{"formula": "Cu5Al2", "sg": "R-3m, rhombohedral", "case": "(10-11) face, 11.5 Å thick film", "xc": "r2SCAN+rVV10", "remark": "doubtful: it includes the strain energy of another functional's geometry", "specific surface energy [J/m^2]": 1.48}
{"formula": "Sn3Ge7Si2", "sg": "C2, monoclinic", "case": "neutral missing tin atom (VSn) (next to 3 Ge and 1 Sn), 36-atom supercell, referenced to the pure elements", "xc": "DFT (PBEsol)", "E_f [eV]": 1.18}
{"formula": "In4Au3SnBi", "sg": "P3m1, trigonal", "case": "cadmium replacing indium (CdIn) (site 2 of 4), on 1 of 16 sublattice sites", "xc": "r2SCAN+SOC", "density of electronic states g(E) within roughly 0.4 eV on either side of the Fermi level [states/eV per atom]": 0.342}
{"formula": "In6GaBi", "sg": "P4/mmm", "case": "neutral Bi-on-Ga antisite, 32-atom cell", "xc": "r2SCAN+D4", "density of electronic states g(E) within roughly 0.4 eV on either side of the Fermi level [states/eV per atom]": 0.473}
{"formula": "ordered Ge0.25Si0.75", "sg": "Pmm2, orthorhombic", "xc": "HSE06 hybrid DFT", "calculated width of the largest electronic gap close to EF [eV]": 0.775, "calculated energy gap between occupied and unoccupied states [eV]": 0.775}
{"formula": "Mn3Co2", "sg": "C2/c, monoclinic", "xc": "DFT-LDA", "density of electronic states g(E) within roughly 0.2 eV on either side of the Fermi level [states/eV per atom]": 1.344}
{"formula": "Cr3NbTi2N6", "sg": "P3m1, trigonal", "case": "neutral interstitial nitrogen (N_i), 48-atom supercell, referenced to the pure elements", "xc": "optPBE-vdW", "remark": "doubtful: it includes the strain energy of another functional's geometry", "E_f [eV]": 4.63}
{"formula": "RhPtGe2", "sg": "Pmn21, orthorhombic", "case": "(010) face, 11.1 Å thick film", "xc": "PET-OMat-S (machine-learned potential)", "specific surface energy [J/m^2]": 1.62}
{"formula": "Na2LiSc6Nb3N12", "sg": "Fmm2, orthorhombic", "xc": "r2SCAN meta-GGA", "calculated energy gap [eV]": 1.24}
{"formula": "Ca4H3F5", "sg": "P-43m, cubic", "xc": "DFT-LDA", "median optical transition energy E_med [eV]": 9.105}
{"formula": "Ca3Mg7Ag4", "sg": "C2/m, monoclinic", "case": "lead replacing magnesium (PbMg) (site 4 of 4), on 1 of 21 sublattice sites", "xc": "DFT-LDA", "density of electronic states g(E) within roughly 0.4 eV on either side of the Fermi level [states/eV per atom]": 0.518}
{"formula": "K3NO3", "sg": "I4cm, tetragonal", "case": "chlorine replacing oxygen (ClO) (6-fold site), on 1 of 12 sublattice sites", "xc": "r2SCAN+D4", "net spin magnetic moment per cell [Bohr magnetons]": 1, "highest spin magnetic moment among all atomic sites [Bohr magnetons]": 0.194}
{"formula": "L12 Fe3Pt", "sg": "Pm-3m, cubic", "case": "vanadium replacing platinum, on 1 of 8 sublattice sites", "xc": "r2SCAN meta-GGA", "remark": "doubtful", "energy of substitution [eV]": 1.23}
{"formula": "UGeTe", "sg": "I4/mmm, tetragonal", "case": "niobium replacing uranium (NbU), with 25% niobium", "xc": "DFT (PBEsol)", "density of electronic states g(E) within roughly 0.4 eV on either side of the Fermi level [states/eV per atom]": 1.635, "electron spin polarization in an energy window around EF [%]": 68.13, "net spin magnetic moment per cell [Bohr magnetons]": 5.969, "highest spin magnetic moment among all atomic sites [Bohr magnetons]": 1.786}
{"formula": "LaAuGa2", "sg": "R-3m", "case": "Ge substituting for Ga, 1 in 16", "xc": "PET-OMAD-S (machine-learned potential)", "energy of substitution [eV]": -0.19}
{"formula": "In7GaSe5S3", "sg": "Pm, monoclinic", "case": "two-dimensional structure, layer number N = 1", "xc": "HSE06+D3(BJ)", "calculated lowest direct bandgap [eV]": 2.500, "hole effective mass (harmonic mean over directions) [m_0]": 4.352}